First-principles data

r2SCAN run on Bi2O8SbTa in No. 71 finished: hole effective mass (harmonic mean over directions) = 1.514 m₀
LDA run on O8Si2TiZr in No. 6 (remark: doubtful) finished: hole effective mass (harmonic mean over directions) = 2.030 m₀
optB88-vdW run on Al2InN4Sc in No. 65 (remark: doubtful) finished: hole effective mass (harmonic mean over directions) = 0.532 m₀
PBEsol run on Hf6O16TiZr in No. 38 (remark: doubtful) finished: hole effective mass (harmonic mean over directions) = 1.645 m₀
PBE run on GeHfN8Si4 in No. 160 finished: hole effective mass (harmonic mean over directions) = 0.683 m₀
LDA run on F6ScY in No. 225 (remark: doubtful) finished: hole effective mass (harmonic mean over directions) = 4.034 m₀
r2SCAN+rVV10 run on alpha-MoO3, free-standing 2D crystal, 1 layer finished: hole effective mass (harmonic mean over directions) = 1.161 m₀
GFN1-xTB (tight binding) run on B4N3P in No. 215 finished: hole effective mass (harmonic mean over directions) = 0.557 m₀, modulus of rigidity (Hill average) = 240.7 GPa, E_VRH = 566.7 GPa, frequency of the highest optical mode at Γ in the computed cell = 1081 1/cm, formation energy referenced to the F-43m phases of BN and BP = 416.8 meV per atom, VRH Poisson's ratio = 0.177